Simulation summary

tantalum vanadium nitride (Ta2VN3) (space group Amm2)
functional: hybrid DFT (HSE06)
calculated bandgap energy: 0.00 eV

L12 TiAl3 (space group Pm-3m)
functional: DFT-PBEsol
wavenumber of the lowest-lying optical phonon at the Brillouin zone centre (negative if imaginary): 262.5 cm⁻¹
total EPC strength λ: 0.331
electron mean free path at 300 K: 9.031 nm